At the r²SCAN level, Sc5Rh4Al in P4/mmm shows a bare Drude plasma energy of 3.75 eV, an unscreened plasma energy (minimum over polarisation directions) of 3.41 eV, a lowest plasmon frequency of 11.89 eV, a LSPR quality factor −ε′/ε″ (λ = 633 nm) of 0.26, a solar-weighted absorptance of an optically thick sample of 43 % and a T_vis of a 10 nm film of 37 %.

According to r²SCAN, Sr2Pd3PtGe4 in P-4m2 has a Sr 4d PDOS at EF (states/eV/Sr atom) of 0.38, a Pd 4d PDOS at EF (states/eV/Pd atom) of 0.26, a Pt 5d PDOS at EF (states/eV/Pt atom) of 0.41, a Ge 4s PDOS at EF (states/eV/Ge atom) of 0.048 and a Ge 4p PDOS at EF (states/eV/Ge atom) of 0.48.

According to r2SCAN+rVV10, K4FeSe4 in P42/nmc has an E_f of -1.06 eV per atom.

According to HSE, Ba2CrO4 in Pnma has a magnitude of the largest Cr magnetic moment within atomic spheres of 1.50 μ_B.

According to r²SCAN, Ca8MgZn2 in C2/m has a volume scaling exponent of the magnetic moment of 0.11 and an inverse volume compressibility of 21.6 GPa.

According to r2SCAN+U, NaCuPd2F8 in C2/m has a volume of 13.0 Å³ per atom.

At the r2SCAN+rVV10 level, RbGaBr3 in P2_1/c shows an electric field gradient (EFG) Vzz at rubidium nuclei of -2.04 ×10²¹ V/m², an asymmetry parameter η of the Rb EFG tensor of 0.89, a magnitude of e²qQ/h at the Rb site of 6.59 MHz, a frequency of the uppermost Rb NQR line of 3.71 MHz, an electric field gradient (EFG) Vzz at gallium nuclei of -9.02 ×10²¹ V/m² and an asymmetry parameter η of the Ga EFG tensor of 0.26.

At the r²SCAN level, BaMg2N2 in I4/mmm shows a mean Bader basin volume V_Bader of Ba of 25.8 Å3, a mean Bader basin volume V_Bader of Mg of 5.0 Å3 and a mean Bader basin volume V_Bader of N of 21.6 Å3.

According to r²SCAN, BaCaGa in P4/nmm has a width of the hyperbolic region of 0.00 eV and a mean imaginary dielectric constant ε₂ due to interband transitions at wavelengths of 800 to 2500 nm of 15.

According to r2SCAN+U, NiMn2Ti3(PO4)6 in R3 has a C15 of 1.1 GPa.

At the r2SCAN+rVV10 level, Rb3MgNp3S8 in C2/m shows a calculated energy band gap of 0.00 eV.

According to r²SCAN, LaMgPd2In4 in Amm2 has a reflectance at 450 nm of 56 %, a reflectance at 550 nm of 58 %, a reflectance at 633 nm of 59 % and a reflectance at 650 nm of 59 %.